Calculated properties

compound & symmetry & system & theory & remark & result \\
\hline
electron-attachment-induced fragmentation of vapor-phase RuClBr$_2$ into RuBr$_2$⁻ and neutral Cl & - & - & CCSD(T)//ωB97X-D3(BJ) & not checked against measurements & thermochemical threshold energy at 0 K -0.33 eV \\
gaseous GaCl3(PMe3) & - & name: trichloro(trimethylphosphine)gallium & binary-encounter-Bethe (BEB) theory on Hartree-Fock orbitals with an ωB97M-V threshold & not checked against measurements & electron-impact ionization rate coefficient (Maxwellian electrons, kT = 2 eV) 4e-16 m³/s; electron-impact ionization rate coefficient (Maxwellian electrons, kT = 3 eV) 3.8e-15 m³/s; electron-impact ionization rate coefficient (Maxwellian electrons, kT = 5 eV) 2.8e-14 m³/s; electron-impact ionization rate coefficient (Maxwellian electrons, kT = 10 eV) 1.5e-13 m³/s \\
amorphous HfO$_2$ sandwiched between TiN(001) electrodes & - & Hf atom (bonded to 7 O at 2.05 to 2.81 Å and 1 N at 2.82 Å; bonded to the added O; 2.8 Å into the amorphous HfO2 from the electrode's outer plane) at interstitial O (1.7 Å into the amorphous HfO2 from the electrode's outer plane) in a stack & r2SCAN ΔSCF & atoms' shifts narrowly missed their lab check; one small model of the interface; the stack has a lower, rebuilt form; includes a wider rearrangement of the stack; atoms move off their sites; without the defect, a final state screened by an electron from the metal, up to 1 eV under the poorly screened one; a final state screened by an electron from the metal, up to 1 eV under the poorly screened one; the frozen core made Hf's shifts 21% too large in test molecules & core-level Hf 4f binding-energy shift (relative to the same atom without the defect) 1.04 eV \\
the reaction MoCl5* → MoCl4* + Cl* on Mo(110) precovered with 5.3 NH per nm² & - & 1.12 nm² cell & r2SCAN+rVV10//rev-vdW-DF2 & the same calculation in rev-vdW-DF2 missed its lab check on clean surfaces' barriers; the layer rearranges into a higher form than its reference, and a lower one may exist; an adsorbed state may be short-lived; it may split as it lands; further bonds break past the saddle & activation barrier from the adsorbed reactant 0.07 eV \\
ruthenium monoaluminide & Pm$\bar{3}$m, #221 & freestanding 1.94-nm-thick (100)-oriented thin film, 13 atomic planes, both outermost planes Al, [010] transport at 300 K, from projections onto atom-centered spheres & r2SCAN & - & share of the ballistic conductance (layer 1 from the top, Al) 0.6 %; share of the ballistic conductance (layer 2 from the top, Ru) 9.0 %; share of the ballistic conductance (layer 3 from the top, Al) 0.5 %; share of the ballistic conductance (layer 4 from the top, Ru) 18.2 %; share of the ballistic conductance (layer 5 from the top, Al) 0.7 %; share of the ballistic conductance (layer 6 from the top, Ru) 20.6 % \\
Br-terminated Ge(111) & - & reaction H2(g) + Br* → H* + HBr(g) (exchange with a surface group; the two bonds swap partners) at a surface Ge atom, lateral cell area of 1.25 nm² & HSE06-D3(BJ)//r2SCAN+rVV10 with a ωB97M-V cluster correction & not checked against measurements; a higher saddle may lie on the way & activation barrier (from the adsorbed state) 1.81 eV; transition-state energy (relative to the separated reactants) 2.36 eV; reverse barrier (from the adsorbed products) 1.94 eV; overall barrier (largest rise from any state to a later one, desorption included) 2.36 eV \\
SiOC(CF$_3$)(CHC(CF$_3$)(O)) on the (111) surface of rhodium & - & - & rev-vdW-DF2 & - & longest C-F bond length within the adsorbate 1.36 Å \\
thermal ALD of NiSi on Ni/Si-terminated NiSi(111) from Ni(tmeda)Cl2, then SiH2Cl2 & - & doses: 10 Pa for 2 s then 100 Pa for 10 s, with 5 s purges, tmeda: tetramethylethylenediamine & a mean-field microkinetic model on RPBE//rev-vdW-DF2 (worse than guessing on published processes) & this model missed its lab check; growth from the precursor alone may be false; the model has no sink for the precursor's carbon, so any that stays limits growth; some by-products' volatility is assumed; the precursor may be bound too weakly, as this method favours another spin; no growth of NiSi; that may be false, as this functional puts deposition too far uphill & net Ni growth per cycle (100 °C) 0.00 atoms/nm²; net Si growth per cycle (100 °C) 0.00 atoms/nm²; net Ni growth per cycle (200 °C) 0.00 atoms/nm²; net Si growth per cycle (200 °C) 0.00 atoms/nm²; net Ni growth per cycle (300 °C) 0.012 atoms/nm²; net Si growth per cycle (300 °C) 0.0053 atoms/nm² \\
InAl$_7$N$_8$ & Cm, #8 & Fe$_\text{i}$, alloy with ordered site occupancies & HSE06 & - & distance from the Fe atom to its nearest neighbour, N (charge +3) 1.93 Å; distance from the Fe atom to its nearest neighbour, N (charge +2) 2.00 Å; distance from the Fe atom to its nearest neighbour, N (charge +1) 2.06 Å; distance from the Fe atom to its nearest neighbour, N (charge 0) 1.85 Å \\
α-cristobalite SiO2(101) with 4.9 single silanols per nm² & - & etch step (*NH)3SiF + HF(g) + H2O(g) → (*NH)2SiF2 + *NH2 + H2O(g) (HF breaking the Si-N back bond, with H2O as the proton's relay; NH in place of three of the site's O neighbours), 1.63 nm² cell & transition-state theory on RPBE//r2SCAN+rVV10 & r2SCAN+rVV10 missed its lab check on barriers; a lower path may exist & log10 of the rate constant of crossing the barrier in s⁻¹ (from the adsorbed state, 25 °C) -12.3; log10 of the rate constant of crossing the barrier in s⁻¹ (from the adsorbed state, 250 °C) -2.2; log10 of the rate constant of crossing the barrier in s⁻¹ (from the adsorbed state, 600 °C) 3.2 \\
the gas-phase dissociative ionization e⁻ + Ta(NEt)Cl3 → TaCl3⁺ + NEt + 2 e⁻ & - & - & B2GP-PLYP-D3(BJ)//ωB97X-D3(BJ) & not checked against measurements & thermochemical threshold energy at 0 K 14.00 eV \\
a 5-atom Rh cluster on Cu(100) & - & lowest form found, unreacted with the surface & RPBE & the same calculation in r2SCAN+rVV10 missed its lab check; a larger cell may hold a lower, longer shape & energy to detach one atom as an isolated adatom 0.57 eV \\
loss of Cl⁻ from WCl(NH$_2$) on gas-phase electron attachment to leave neutral W(NH$_2$) & - & - & B2GP-PLYP-D3(BJ)//ωB97X-D3(BJ) & not checked against measurements; a ground state's spin is unsure & thermochemical threshold energy at 0 K 1.11 eV \\
the gas-phase dissociative ionization e⁻ + Si(OH)(OtBu)2 → Si(OtBu)2 + OH⁺ + 2 e⁻ & - & - & B2GP-PLYP-D3(BJ)//ωB97X-D3(BJ) & not checked against measurements & thermochemical threshold energy at 0 K 16.38 eV \\
butanal adsorbed on amorphous HfO2 with 6.7 OH per nm² & - & non-dissociative adsorption, θ = 0.84 nm⁻² & r2SCAN+rVV10 & not checked against measurements; one small patch, and a learned potential made the glass; a bond of the surface opens & adsorption energy (negative if bound) -1.23 eV \\
cleavage of the Ge–Sn bond by HF in water for the Ge(OH)$_3$-SnH$_3$ cluster model of GeSn & - & extra explicit waters: 3, etchant: 1 M, mechanism: associative & r2SCAN-D4/SMD//B3LYP-D4 & this method missed its lab check & Gibbs energy barrier at 25 °C (largest rise from the reactants or any minimum reached first) 117.5 kJ/mol; log10 of the Eyring rate per bond in s⁻¹ (25 °C, 1 mol/L of etchant) -7.8 \\
fluorinated wurtzite ZnO (10$\bar{1}$0) surface with an F coverage of 11.9 nm⁻² & - & reaction Zn* + F* + CH3OH(g) → Zn(OCH3)* + HF(g) at a top Zn atom (originally bonded to 4 F and 1 O), A = 1.34 nm² per surface cell & r2SCAN+rVV10 & not checked against measurements; the surface is metastable, as it has a lower form & reaction energy of the ligand's uptake -0.04 eV \\
indium triphosphide & R$\bar{3}$m, #166 & r²SCAN geometry & HSE06 + Boltzmann transport with a constant mean free path & the same calculation in r2SCAN missed its lab check; the mean Hall coefficient's sign depends on the scattering that is assumed & ordinary weak-field Hall coefficient at 295 K (negative if electron-like) (field along a) 13.2 ×10⁻¹⁰ m³/C; ordinary weak-field Hall coefficient at 295 K (negative if electron-like) (field along c) -0.532 ×10⁻¹⁰ m³/C; ordinary weak-field Hall coefficient at 295 K (negative if electron-like) (averaged over directions) 8.62 ×10⁻¹⁰ m³/C \\
c-diindium trioxide & - & O$_\text{i}$-O$_\text{i}$, lowest-energy structure taken separately for each charge & r2SCAN & not checked against measurements & transition level above valence band (0/-2) 1.58 eV; pressure coefficient of the transition level's height above the valence band (0/-2) 4 meV/GPa; pressure coefficient of the transition level's depth below the conduction band (0/-2) 30 meV/GPa \\
gas-phase dissociative electron attachment e⁻ + SiMe2(NHSiMe3) → SiMe2⁻ + NHSiMe3 & - & - & PBE0-D3(BJ)//ωB97X-D3(BJ) & not checked against measurements & thermochemical threshold energy at 0 K 3.26 eV \\
S vacancy near the interface of amorphous SiO$_2$ on monolayer MoS$_2$ & - & 1.5 Å deep in single-layer MoS$_2$ (interface 2), Mo-coordinated site, CN = 3 & TASK & one site in one model; the defect moves or rebonds away from this site; includes a wider rearrangement of the stack; not converged with the cell's size; the same calculation in HSE06 missed its lab check & effective correlation energy U (charge +1) 1.60 eV \\
reaction NbI5(g) + Si2Cl6(g) + 11/2 H2(g) → NbSi2(s) + 6 HCl(g) + 5 HI(g) & - & - & optB88-vdW//rev-vdW-DF2 & this method missed its lab check, putting depositions too far uphill & electronic reaction energy 6.91 eV; reaction free energy with each gas at 1 bar (200 °C) 4.21 eV; reaction free energy with each gas at 1 bar (300 °C) 3.69 eV; reaction free energy with each gas at 1 bar (400 °C) 3.17 eV \\
In-Ga-Zn oxide (amorphous, 2:3:1 metal atomic ratio) & - & Ga atom (neighbours O at 1.87, 1.90, 1.91, 1.98 and 2.05 Å; nearest metal Zn at 2.66 Å), quenched, defect-free, sample ID 2 & LAK ΔSCF on r2SCAN geometries & not checked against measurements; a learned potential made the glass & core-level Ga 2p binding-energy shift (relative to its element's mean in the defect-free film) 0.24 eV \\
two H trapped at one O vacancy in amorphous In–Ga–Zn–O with an In:Ga:Zn cation ratio of 2:1:2 & - & at E$_F$ = E$_{CBM}$, against ½O$_2$ and ½H$_2$ & HSE06 & a learned potential made the glass; not checked against measurements & standard deviation over sites of the formation energy (charge +2) 0.44 eV; standard deviation over sites of the formation energy (charge 0) 0.33 eV \\